According to r2SCAN+SOC, tetratantalum hafnium pentacarbide (HfTa4C5) (space group #87) has a V/N of 11.3 Å3/atom.
According to PBEsol, an iron substitutional on molybdenum (Fe_Mo) in Co6MoNb (space group #25) (1 out of 4) has a density of states within about 0.4 eV of the Fermi energy of 1.216 states/eV per atom, a spin polarization near the Fermi level of -4.19 %, a total spin magnetic moment of the cell of 12.64 Bohr magnetons and a highest spin moment of any atom of 1.831 Bohr magnetons.
According to HSE12, a (100) slab of Al2Ca3Si2 (space group #71) (10.2 Å thin film) (remark: doubtful: it includes the strain energy of another functional's geometry) has a surface energy per unit area of 1.25 J/m².
According to AM05, Bi2Cs2O5 (space group #1) (remark: doubtful) has an electron effective mass m* of 1.09 m₀.
At the r2SCAN level, a (010) slab of Mn2O8WZr (space group #65) (7.0 Å thin film) (remark: not the ground state) shows an ionisation energy of 6.72 eV.
According to PBEsol, K2SiP2 (space group Ibam) has a Voigt–Reuss–Hill shear modulus of 13.39 GPa, an aggregate Young's modulus Y (VRH) of 34.44 GPa, a Voigt-Reuss-Hill Poisson ratio ν_VRH of 0.286, a longitudinal sound speed in the polycrystalline material of 4.603 km s⁻¹, a transverse wave speed c_T in a polycrystalline solid of 2.520 km s⁻¹ and a θ_D^el of 280.6 K.
According to BLYP, GaSn2Zr5 (space group #140) (remark: doubtful: it includes the strain energy of another functional's geometry) has a ΔH_f of -0.40 eV atom⁻¹.
According to r2SCAN, a neutral interstitial copper atom (Cu_i) in Cd2K3RbSn2 (space group #6) (supercell size: 32 atoms) has a computed ε(lowest unoccupied) − ε(highest occupied) of 0.000 eV.
At the mTASK level, a neutral missing molybdenum atom (V_Mo) in beta-Mn-type Co2Mo3N (supercell size: 24 atoms) shows a density of states within about 0.4 eV of the Fermi energy of 0.707 states/eV per atom, a spin polarization near the Fermi level of -34.90 %, a total spin magnetic moment of the cell of 14.97 Bohr magnetons and a highest spin moment of any atom of 2.030 Bohr magnetons.
At the r2SCAN level, a phosphorus substitutional on carbon (P_C) in C6Cs2FeMnN6 (space group #139) (1 out of 12) shows a density of states within about 0.4 eV of the Fermi energy of 0.081 states/eV per atom, a spin polarization near the Fermi level of -39.39 %, a total spin magnetic moment of the cell of 1 Bohr magnetons and a highest spin moment of any atom of 0.954 Bohr magnetons.
According to r2SCAN, a neutral missing iridium atom (V_Ir) (11-fold site) in In2Ir3Zr2 (space group #166) (supercell size: 28 atoms) has a density of states within about 0.4 eV of the Fermi energy of 0.352 states/eV per atom.
According to vdW-DF2, a two-dimensional crystal of ordered InSe0.75S0.25 (space group #10) (layer number N = 1) (remark: doubtful) has an electron affinity (EA) of 4.93 eV.
At the r2SCAN+SOC level, a (10-10) slab of Ge2LaMgPd2 (space group #164) (11.2 Å thin film) shows a vacuum work function of 4.39 eV.
According to r2SCAN, a (11-20) slab of C2SSbZr4 (space group #187) (8.5 Å thin film) has a surface energy per unit area of 1.97 J/m².
According to rVV10, Br2N3S2V (space group #2) has a computed maximum bandgap in the neighbourhood of the Fermi energy of 0.584 eV and a computed ε(lowest unoccupied) − ε(highest occupied) of 0.584 eV.
At the PBEsol level, an arsenic substitutional on antimony (As_Sb) in FePtSb2Ti2 (space group #43) (1 out of 8) shows a computed maximum bandgap in the neighbourhood of the Fermi energy of 0.795 eV and a computed ε(lowest unoccupied) − ε(highest occupied) of 0.795 eV.